First-principles data

Calculations on CoCuAl6 (P-6m2) with GGA-PBEsol (remark: doubtful) yield a N(E) within ~0.2 eV of E_F of 0.399 states/eV per atom.